Computed values

isolated neutral H–Rh atom pair, lowest-lying state found, measured from the free-atom dissociation limit
functional: scalar-relativistic Hartree-Fock
remark: not checked against measurements
interaction energy ΔE_int at 0.6 Å: 58.26 eV
interaction energy ΔE_int at 0.7 Å: 32.40 eV
interaction energy ΔE_int at 0.8 Å: 18.23 eV
interaction energy ΔE_int at 0.9 Å: 10.13 eV
interaction energy ΔE_int at 1 Å: 5.325 eV
interaction energy ΔE_int at 1.1 Å: 2.426 eV

an isolated pair of neutral Ne and Sr atoms, lowest electronic state found, relative to the separate atoms
functional: scalar-relativistic LDA
remark: not checked against measurements
interaction energy ΔE_int at 1.8 Å: 2.619 eV
interaction energy ΔE_int at 2 Å: 1.096 eV
interaction energy ΔE_int at 2.2 Å: 0.478 eV
interaction energy ΔE_int at 2.4 Å: 0.229 eV
interaction energy ΔE_int at 2.6 Å: 0.120 eV
interaction energy ΔE_int at 2.8 Å: 0.062 eV